DFT results

Compound & Symmetry & System & Functional & Remark & VBM depth below vacuum [eV] \\
\hline
SrTiN2 & P4/nmm & (100)-oriented surface, 5.8 Å thick film & DFT-PBEsol & - & 3.29 \\
GeRhTe3 & R-3 & atomically thin sheet, 2L & DFT (r2SCAN) & - & 5.03 \\
ordered Ge0.25Si0.75 & I-42d & (110)-oriented surface, H-capped slab of thickness 11.6 Å & DFT (r2SCAN) & - & 4.70 \\
RbScS2 & - & (11-20) slab, ≈10-Å-thick layer & TASK & - & 4.25 \\
Rb2SrSnTe4 & I-42m & (001)-oriented surface, 15.9 Å thick film & hybrid DFT (HSE06) & - & 5.68 \\
Sn3S4Se2 & - & atomically thin sheet & DFT-PBEsol & doubtful & 6.27 \\
Cs2GeBr6 & Fm-3m & (110)-oriented surface, 11.3 Å thick film & hybrid DFT (HSE06) & - & 7.11 \\
NaMg2AlS4 & I-42m & (100) surface, 12.0 Å film & WC & - & 5.76 \\
ordered InP0.5Sb0.5 & - & (110) slab, thickness of about 9 Å, with substitution of the outermost P by As & DFT (r2SCAN) & - & 4.96 \\
KBH4 (potassium borohydride) & P4_2/nmc & (001)-oriented surface, 9.8 Å thick film & hybrid DFT (HSE06) & - & 7.56 \\
Rb2TiCl4Br2 & I4/mmm & (100)-oriented surface, 3.6 Å thick film & DFT (r2SCAN) & - & 6.93 \\
CsBeF3 & P2_12_12_1 & (100)-oriented surface, 9.6 Å thick film & DFT (r2SCAN) & - & 7.27 \\
PdCuBr6 & C2/m & sheet, 1 layer & rVV10 & - & 6.37 \\
Cs2Zn2STe2 & C2/m & (010)-oriented surface, 11.0 Å thick film & HSEsol & - & 4.94 \\
MnNi2S6 & C2/m & atomically thin sheet, number of layers: 1 & hybrid DFT (HSE06) & - & 5.99 \\
LuO2 & C2/m & (010)-oriented surface, 7.1 Å thick film & optB88-vdW & - & 4.49 \\
CuInSTe & Cc & (010)-oriented surface, 4.1 Å thick film & DFT (r2SCAN) & - & 5.28 \\
CaSnO3 (calcium stannate) & - & (110) slab, slab thickness of about 12 Å, indexed in the ordered cell, Ca atoms nearest the surface replaced with Pb & PBEsol+D3(BJ) & - & 5.77 \\
ordered Si0.5Ge0.5O2 & Cmmm & (010)-oriented surface, 12.3 Å thick film & PBEsol+D3(BJ) & - & 7.83 \\
K4AgCl5 & I4 & (100)-oriented surface, 14.3 Å thick film & hybrid DFT (HSE06) & - & 6.18 \\
CsHSe & R3m & (11-20)-oriented surface, 11.2 Å thick film & HLE17 & - & 5.37 \\
perite PbBiO2Cl & - & (110)-oriented surface, 20.4 Å thick film & HSEsol & - & 6.04 \\
Mg2Cd2HgTe5 & Imm2 & (100) surface, 6.9 Å film & DFT-PBEsol & - & 5.37 \\
ordered Hf0.75Zr0.25S0.5Se1.5 & - & V_{Hf}^{0} defect (site 3 of 3) in a sheet, 36-site supercell & HSEsol & doubtful & 6.55 \\
WMo2S5Te & Cm & sheet, 3 layers & DFT (r2SCAN) & doubtful & 3.83 \\
Pt3TeS2Se3 & Cm & sheet, 1 layer & HSE06+D3(BJ) & doubtful & 5.84 \\
ordered TlCl0.6Br0.4 & C2/m & (010)-oriented surface, 6.6 Å thick film & DFT-PBEsol & - & 5.48 \\
Sr2SeBr2 & R-3m & sheet, 2 layers & HLE17 & - & 8.13 \\
BiSe2 (bismuth diselenide) & C2/m & atomically thin sheet, 2L & HSE06+D3 & - & 5.30 \\
ordered In0.5GaAl0.5O3 & R-3 & (11-20)-oriented surface, 5.2 Å thick film & TM & - & 7.05 \\
BaGaAlTe4 & - & (100) slab, film thickness ~8 Å, plane indexed on the ordered lattice & DFT (r2SCAN) & - & 5.74 \\
ZrSn2S2Se4 & Cm & atomically thin sheet, number of layers: 1 & HSE06+D3 & doubtful & 6.58 \\